Computed values

## Fe4Ir3Ni [C2/m, #12], Ru on the Ir site (next to 8 Fe and 4 Ni), 1 in 12
DFT-r2SCAN results
remark: not the ground state
density of states within about 0.4 eV of the Fermi level: 1.087 states/eV per atom
spin polarisation near the Fermi level: -0.33 %
net spin moment of the cell: 49.49 μB
largest spin moment on one atom: 2.826 μB